First-principles data

* zinc-blende InP, (V_P–Be_In) defect complex: DFT-r2SCAN trap level Et − Ev (2+/0) 0.21 eV
* MgSeO4 (Cmcm), Cu_Mg center: r2SCAN with HSE06 band edges zero-phonon line for hole capture in charge state -1 3.83 eV, lattice reorganization energy λ (h⁺ capture, initial q = -1) 0.66 eV, mean phonon energy ħω for hole capture at q = -1 77 meV, Huang–Rhys factor (lower bound) for hole capture in the -1 charge state 8.5, ΔEb (classical, nonradiative hole capture, q = -1) 3.82 eV, luminescence peak if a centre of charge -1 captures a hole radiatively 3.18 eV
* Ca2ScTaN4 (P2/m), (111) surface, ending in 2 N over Ca2ScTa: DFT-r2SCAN surface energy σ 0.89 J/m^2
* Bi6Al2Ca5 (Pbam), (1 2 0) surface, outermost layer a half-occupied layer of Ca, subsurface CaBi: r2SCAN+rVV10 work function 3.77 eV
* double perovskite ScSr2SbO6 (P21/c), (1 0 -1) surface, outermost layer O, subsurface O and O, from the bulk band edges: DFT-HSE06 ionization potential 7.44 eV
* LaAs2 (P21/c), H_i center: r2SCAN+rVV10 with HSE06 band edges (remark: further charges may be stable) trap level Et − Ev (+/-) 0.38 eV, trap depth Ec − Et (+/-) 0.02 eV
* MnGe3Br8 (R-3m): r2SCAN+U+rVV10 energy cost of exfoliation per unit area (ΔE_exf) 12.3 meV/Å², layer exfoliation energy (ΔE_exf) 56 meV/atom, depth of the monolayer valence band maximum below the vacuum level 6.62 eV, electron affinity of an isolated layer 3.77 eV
* ZnCaSrP2 (Cmc21), O_P center, 4a position with (x, y, z) = (0, 0.42, 0.8): DFT-HSE06 (remark: further charges may be stable) trap level Et − Ev (+/0) 0.97 eV, donor ionization energy (+/0) 0.03 eV